Computed values

Formula  Symmetry  Method  Remark  K_0 [GPa]
Y₂SbSe  R3̄m, #166  PET-OMat-S (machine-learned potential)  -  68
TiTaMnNi  F4̄3m, #216  HSE  doubtful: a missing or small moment may come from starting with too little spin, or none  215